Simulation summary

## RbKCl2 (Fm-3m)
PBEsol results
bulk modulus B: 22 GPa
experiment: K0.5Rb0.5Cl (alloy, rock salt, Fm-3m): bulk modulus = 16.9 GPa (300 K, adiabatic, from single-crystal constants, resonance)

## LaH2I (R-3m), nanosheet, 2 layers
optB88-vdW results
EA: 3.82 eV

## BaBi2O4 (R-3m), nanosheet, 2 layers
HSE06+D3 results
calculated direct gap Eg,dir: 3.821 eV

## InGaAl8As8Sb2 (Pm)
r²SCAN results
E_f: -0.48 eV atom⁻¹

## YPdSn (P-62m), Zr substituting for Y, 11.1% Zr
r²SCAN results
lattice constant a: 7.477 Å
c: 3.988 Å
⟨d⟩ from the doped site to its 11 NNs: 3.099 Å
relative change in volume per atom: -1.089 %

## SrAl2P2 (P63/mmc), neutral missing P atom, 40-atom cell
PBEsol results
remark: doubtful: the moment doesn't fit the electron count, so bands are partly filled on this k-mesh
total magnetic moment per cell: 0.556 Bohr magnetons
maximum local spin moment: 0.023 Bohr magnetons

## NaAgIn2Te4 (I-42m)
PET-OMat-S (machine-learned potential) results
lowest zone-center optical phonon frequency (negative if imaginary): 30.48 cm⁻¹

## potassium metaborate (R-3c), neutral missing O atom (6-fold site), 48-atom cell, from the pure elements
HSE06 results
E_form: 6.41 eV

## LaAuAs (P3m1), neutral C interstitial defect, 27-atom cell
PBEsol results
DOS near EF (about ±0.4 eV): 0.463 states/eV per atom

## Mg3Ir2CuIn3 (P-62m), (10-10) facet, 13.2 Å film
r²SCAN results
E_surf: 1.33 J/m²

## LiAg4Cu (Amm2)
r2SCAN+SOC results
DOS near EF (about ±0.4 eV): 0.275 states/eV per atom

## VCu2 (I4/mmm), (001) surface, 11.3 Å film
PET-OMat-S (machine-learned potential) results
E_surf: 1.52 J/m²

## Ba3Se2Po (P-3m1), (10-10) facet, 4.1 Å film
r2SCAN+D3(BJ)-ATM results
EA: 2.10 eV

## SnGe3S2Se2 (R3m), neutral antisite Sn on the Ge sublattice (site 2 of 3), 32-atom cell, from the pure elements
PBEsol results
E_form: -0.24 eV

## Y4Ru6SiGe9 (P1), far pair
PBEsol results
calculated E_LUMO − E_HOMO: 0.000 eV

## Pd7ZnAs2Te2 (C2/m), Ni incorporated on the Pd sublattice (6-fold site), 1 in 28
r²SCAN results
lattice constant a: 5.552 Å
lattice parameter b: 5.554 Å
c: 14.80 Å
⟨d⟩ from the doped site to its 6 NNs: 2.602 Å
relative change in volume per atom: -0.748 %

## Ni2H (P-3m1), (10-11) facet, 9.6 Å film
HSE06 results
net magnetization: 0.51 μ_B/atom

## TiCoSi (P-62m), Ta incorporated on the Ti sublattice, 1 in 9
r²SCAN results
substitutional energy: 0.48 eV

## V4Co3Os (Im-3m)
r²SCAN results
mL (most magnetic element): 0.044 Bohr magnetons
VRH Poisson's ratio: 0.323
longitudinal wave speed cL in a polycrystal: 6.138 km/s
speed of sound (shear waves, polycrystal): 3.138 km/s
Debye temperature from elastic constants: 450.7 K

## Sr3Au2In7 (C2/m), (100) surface, 15.0 Å film
HSE06 results
remark: doubtful
DOS near EF (about ±0.2 eV): 0.397 states/eV per atom

## Ba2Pt4InSn (P-3m1)
HSE06 results
remark: doubtful
DOS near EF (about ±0.2 eV): 0.393 states/eV per atom

## Ru3Sn7 (Im-3m), Al incorporated on the Sn sublattice (7-fold site), 1 in 28
r²SCAN results
lattice constant a: 9.381 Å
⟨d⟩ from the doped site to its 7 NNs: 2.802 Å
relative change in volume per atom: -0.754 %

## H2FePO5 (C2/c), Ni incorporated on the Fe sublattice, 1 in 4
LDA results
remark: not the ground state; doubtful
total magnetic moment per cell: 14 Bohr magnetons
maximum local spin moment: 4.149 Bohr magnetons

## Bi3InSe6 (P21/m), (010) surface, 4.1 Å film
N12 results
E_vac − E_VBM: 5.32 eV

## In5Ga2AsSb6 (Cm), neutral missing Ga atom (next to 1 As and 3 Sb), 42-atom cell, from the pure elements
MACE-MPA-0 (machine-learned potential) results
E_form: 1.73 eV

## Sn2GeSi (P21/m)
PBEsol results
E_f: 0.07 eV atom⁻¹

## LaAu7Zn5 (C2), neutral missing Au atom (next to 6 Au, 2 La and 4 Zn), 26-atom cell
r²SCAN results
average displacement of first-nearest-neighbor atoms away from the defect site: -0.093 Å
maximum host-atom displacement Δr_max: 0.245 Å

## Mo8P5 (Pm), Sb incorporated on the P sublattice (site 3 of 5), 1 in 10
HSE06 results
DOS near EF (about ±0.4 eV): 0.447 states/eV per atom

## HgZn4STe4 (Imm2), (100) surface, 6.4 Å film
PBEsol results
E_vac − E_VBM: 5.35 eV

## barium azide (P21/m), (010) facet, 10.8 Å film
r²SCAN results
E_vac − E_VBM: 5.41 eV

## CrPd9Ag2 (P4/mmm), Cu incorporated on the Pd sublattice (site 1 of 4), 1 in 18
PBEsol results
remark: not the ground state
lattice constant a: 3.886 Å
c: 11.60 Å
⟨d⟩ from the doped site to its 12 NNs: 2.667 Å
relative change in volume per atom: -0.799 %

## InAl4PAs4 (Cm)
optB86b-vdW results
hole effective mass (harmonic mean over directions): 0.248 m0